Computed values

## MoSnSe4 in Cm, neutral Se vacancy (next to 2 Mo and 1 Sn), 36-atom cell
r²SCAN results
electronic density of states near the Fermi level (within about 0.4 eV): 0.390 states/eV per atom